PtF3* on Pt(111) by r2SCAN+rVV10//rev-vdW-DF2 (remark: the same calculation in rev-vdW-DF2 missed its lab check) -> adsorption energy ΔE_ads (exothermic negative) -4.02 eV, ΔE_f (vs. Pt(s), HF(g), H2(g)) 1.92 eV
metathesis reaction RuCl2(CO)3(g) + SiH3N(CH3)2(g) → Ru(N(CH3)2)Cl(CO)3(g) + SiH3Cl(g) by PW6B95-D3(BJ)//ωB97X-D3(BJ) (remark: not checked against measurements) -> heat of reaction ΔH at 298 K -2.0 kJ mol⁻¹
AlTiN2 (I41/amd, tetragonal), Cl interstitial migration, ground state Cl_N with the N atom pushed out, fast direction lying in (001), p(Cl2) = 1 bar, infinite dilution, compound formation suppressed by RPBE + harmonic transition-state theory on rescaled r2SCAN geometries and vibrations (remark: not checked against measurements; the small cell strains the interstitial, raising its energy; the small cell strains the saddle, raising its energy; a lower path may have been missed) -> log₁₀ of the permeability Φ (atoms m⁻¹ s⁻¹) at 100 °C -125.2, log₁₀ of the permeability Φ (atoms m⁻¹ s⁻¹) at 400 °C -61.8, log₁₀ of the permeability Φ (atoms m⁻¹ s⁻¹) at 800 °C -32.4
reaction Ru(CH3)(Cp)* → Ru(CH3)* + (Cp)* on Ru(0001) by harmonic transition-state theory on r2SCAN+rVV10//rev-vdW-DF2 (remark: the same calculation in rev-vdW-DF2 missed its lab check on barriers; an adsorbate's ring lies on the surface, and has nearly left its metal; DFT didn't follow the whole path) -> log10 of the forward rate coefficient in s⁻¹ at 200 °C 7.6, log10 of the forward rate coefficient in s⁻¹ at 300 °C 8.6, log10 of the forward rate coefficient in s⁻¹ at 400 °C 9.3
Zr substituting for Ni at the Σ9 (221)[1-10] symmetric tilt grain boundary in CsCl-type NiAl, one zirconium atom for every 0.25 nm² of grain boundary, elongated normal to it at 0 K with transverse dimensions constrained, 56-site bicrystal of least width 4.0 Å, boundaries separated by 14 Å, strain based on the clean bicrystal's length, positive values tensile by RPBE (remark: a lower structure of the boundary may exist; a rearranged structure's, as it has already given way in part) -> normal stress σ at a strain of 24% 11.7 GPa
combined attack of HF and H3O⁺ on a Sc(OH)2(H2O)-NHSc(OH)2(H2O) cluster representing ScN with Sc–N bond rupture in aqueous medium, route starting with metal binding of the new group, in 1 M pre-associated etchant with 3 extra explicit solvent waters by ωB97M-V/C-PCM//B3LYP-D4 (remark: this method missed its lab check; the change with temperature is unreliable; the metal has fewer neighbors than in many solids, so may react far more easily than its film; the metal may hold too few waters; ωB97M-V's barriers on metals are below measured ones; forms with a further bridge, which can be much lower, were left out) -> log10 of the per-bond transition state theory rate in s⁻¹ at 80 °C with 1 M preformed etchant complex 4.2
Langmuir–Hinshelwood step between Ir(hfac)* and H* forming Ir* and Hhfac* on Ir(111), Hhfac: hexafluoroacetylacetone (enol), hfac: hexafluoroacetylacetonate by rev-vdW-DF2 (remark: this method puts whole depositions too far uphill) -> reaction energy E_rxn, non-interacting separate adsorbates 0.43 eV
a single Na adatom on Pd(100) by transition-state theory on PBEsol (remark: the same calculation in r2SCAN+rVV10 missed its lab check on barriers; only a scale, as the barrier is under 3 kT) -> adatom hop rate per path along the easy diffusion direction at 400 °C 1.8e+11 s⁻¹
(B_Mg)_1(Li_Mg)_1 in rock-salt MgO, 16-f.u. cell, stress-free monoclinic cell (Cm), most stable ordering examined, a ≤ b ≤ c in pseudocubic notation, constant-strain values for one domain at 0 K by DFT-PBEsol (remark: not checked against measurements; r2SCAN+rVV10 misses the rise in permittivity seen in real (Be,Mg)O films) -> differential permittivity along c averaged over fields from −1 to +1 MV/cm 10.8, polarization change ΔP along c under an applied field of 1 MV/cm 0.87 μC/cm2, W_st (1 MV/cm, E ∥ c) 0.43 J/cm³
monoclinic (P21/c) ZrO2 with Ho on 12.5% of the cation sites and compensating vacancies on 3.12% of the O sites, stress-free, one quasi-random Zr28Ho4O62 cell by r2SCAN+rVV10 -> theoretical density 6.116 g/cm^3, effective polar phonon frequency 337 cm-1
a-GaZnO (Ga:Zn = 1:5), O atom (bonded to 4 Zn at 1.94 to 2.09 Å), quenched structure 6, no defects by DFT-r2SCAN (remark: such values missed their lab check; a learned potential made the glass) -> ¹⁷O quadrupole coupling constant (C_Q) 1.81 MHz, η (EFG) 0.88
gaseous SiF3(dmae), name: (2-dimethylaminoethoxy)trifluorosilane by binary-encounter-Bethe (BEB) theory on G0W0 levels//ωB97X-D3(BJ) (remark: not checked against measurements) -> total electron-impact ionization cross section at 12 eV 0.115 Å², total electron-impact ionization cross section at 15 eV 0.960 Å², total electron-impact ionization cross section at 20 eV 4.46 Å², total electron-impact ionization cross section at 30 eV 10.9 Å², total electron-impact ionization cross section at 50 eV 17.3 Å², total electron-impact ionization cross section at 70 eV 19.4 Å²
GaAs (gallium(III) arsenide) (F-43m, cubic), gold on the gallium sublattice at the As-core 90° Shockley partial dislocation, Burgers vector 1/6⟨112⟩, line along ⟨110⟩, glide plane (111), core structure: glide set, with the double-period reconstruction, one defect per 16.0 Å of line by HSE06 on r2SCAN geometries (remark: not checked against measurements; includes the potential of a charged line, which depends on the cell) -> -1/-2 charge-state transition energy at the dislocation core, referenced to the bulk valence band edge 0.64 eV
amorphous In-Ga-Zn oxide (In:Ga:Zn = 1:4:1), O atom (bonded to 2 In and 2 Ga at 1.97 to 2.17 Å), defect-free, quenched sample 4 by DFT-r2SCAN (remark: such values missed their lab check; a learned potential made the glass; the sign means little, as η is near 1) -> ¹⁷O quadrupole coupling constant (C_Q) 1.61 MHz, η (EFG) 1
gaseous OsCp, name: (cyclopentadienyl)osmium by G0W0@ωB97X-D3(BJ)//ωB97X-D3(BJ) (remark: not checked against measurements; a structure keeps a stray imaginary mode) -> binding energy of the occupied level numbered 7 from the HOMO, degenerate sets counted once 14.9 eV, binding energy of the occupied level numbered 8 from the HOMO, degenerate sets counted once 18.4 eV, binding energy of the occupied level numbered 9 from the HOMO, degenerate sets counted once 18.8 eV, binding energy of the occupied level numbered 10 from the HOMO, degenerate sets counted once 23.5 eV, binding energy of the occupied level numbered 11 from the HOMO, degenerate sets counted once 27.9 eV
[Fe(C3H3O4)(H2O)5]⁺ cation in water, octahedral, quintet, ligand bound by 1 carboxyl O, protonated at carboxyl O; ligand, in any protonation state: malonate by ωB97M-V/SMD//B3LYP-D4 with 12 explicit outer waters -> total outer-water charge (IAO) 0.34 e
gas-phase abstraction Sc(acac)3 + OH → Sc(CH3C(O)CHC(CH2)O)(acac)2 + H2O, acac: acetylacetonate by transition-state theory with Eckart tunneling on ωB97M-V//ωB97X-D3(BJ) (remark: not checked against measurements; overstated, as the saddle lies below the reactants) -> log10 rate constant (cm3 molecule-1 s-1, 100 °C, high-P limit) -12.0, log10 rate constant (cm3 molecule-1 s-1, 200 °C, high-P limit) -12.3, log10 rate constant (cm3 molecule-1 s-1, 300 °C, high-P limit) -12.4, log10 rate constant (cm3 molecule-1 s-1, 400 °C, high-P limit) -12.5
Zr (zirconium) (P63/mmc, hexagonal), substitutional S solute on the Zr site at the (0001) deformation fault (I2) by RPBE on r2SCAN geometries (remark: not checked against measurements; a lower structure may be missing; may be too low, as whole planes slid) -> segregation energy at the site closest to the fault plane (negative = bound) -0.390 eV, segregation energy E_seg on the site near the fault with the lowest r2SCAN energy, which this method does not place lowest, negative when bound -0.349 eV
C2H6 adsorbed on bare θ-TaN(0001), ending in Ta, undissociated, 1.12 molecules/nm² by r2SCAN+rVV10 (remark: the surface is metastable, as it has a lower form) -> E_def(surface) 0.06 eV, ΔE_def of the adsorbate 0.04 eV, interaction energy of the strained adsorbate and surface in the distortion/interaction analysis -0.38 eV, nonlocal dispersion component of E_ads -0.24 eV
a-GaZnO (Ga:Zn = 2:1), O atom (of a hydroxyl; neighbours Ga at 1.88 Å (which has 4 O), Ga at 1.88 Å (4 O); H at 1.015 Å; 1.01 Å from the defect) at interstitial H (charge +1; as a hydroxyl; nearest metals Ga at 2.4 Å, Ga at 2.6 Å, Zn at 2.6 Å, Ga at 2.6 Å and Zn at 3.2 Å) by DFT-r2SCAN (remark: such values missed their lab check; a learned potential made the glass) -> ¹⁷O quadrupole coupling constant (C_Q) 6.70 MHz, η (EFG) 0.36
CH3CHOH on Mo(110) with preadsorbed ethylbenzene (1.7 molecules/nm²), 1.75 nm² cell, PhEt: ethylbenzene by rev-vdW-DF2 (remark: this method missed its lab check on clean surfaces; the search may have missed a lower arrangement of the layer; the clean surface's cell may differ in width) -> shift in adsorption energy vs. the clean surface (positive if weaker) 0.23 eV
borophosphosilicate glass with three B and two P to 14 Si (modelled as Si28B6P4O75), reaction Si-O + H2S → Si-SH + H-O of one molecule with one Si-O bond, at one 1.66 Å bond picked for a low transition state, with the attacked Si bonded to 4 O, and the leaving O to 1 P and 1 Si at an angle of 123° to the bond, at the transition state by r2SCAN+rVV10 (remark: the glass is a bond-switching model; other bonds change too) -> Bader charge on Si at the site of attack 3.14 e, atoms-in-molecules (AIM) net charge of the leaving oxygen -1.49 e, QTAIM charge of the molecule's S atom -0.13 e, Bader charge on the transferred H atom 0.14 e
anatase TiO2:La (2 La replacing Ti, 1 O vacancy, 16-formula-unit cell), most favorable arrangement found, cell and ions relaxed, space group Pm, axes referred to ideal anatase, a ≤ b by DFT (LDA) (remark: the same calculation in r2SCAN+rVV10 missed its lab check; the anatase cell is partly reconstructed; functionals give different space groups; the cell is polar, so this may be a frozen ferroelectric's response) -> c-axis soft-mode contribution normalized to the c-axis ionic dielectric constant 0.13
acid hydrolysis of the W–O bond in the WO3 cluster model WO2(OH)-OWO2OH by aqueous H3O⁺, etchant at 1 mol/L, no additional explicit waters, hydrolysis path by ωB97M-V/SMD//B3LYP-D4 (remark: this method missed its lab check; includes the metal's uptake of water; the metal may hold too few waters; with so few waters the separated reactants lie too high, so the etchant seems too reactive; forms with a further bridge, which can be much lower, were left out) -> electronic complexation energy (reactant complex minus separated reactants) -50.7 kJ mol⁻¹, electronic energy of the W–O bond-breaking TS with respect to the isolated reactants -16.8 kJ mol⁻¹, product complex (PC) electronic energy relative to infinitely separated reactants -17.4 kJ mol⁻¹